{"compound": "initially bare Ta(110), after adsorbing 13.0 Cl per nm²", "system": "0.92 nm² cell", "method": "r²SCAN+rVV10", "remark": "from a provisional projection", "mean Cl-Ta ICOHP for added Cl bonded to 3 Ta [eV]": -2.60, "mean ICOBI per Cl–Ta bond, added Cl with 3 Ta neighbors": 0.35}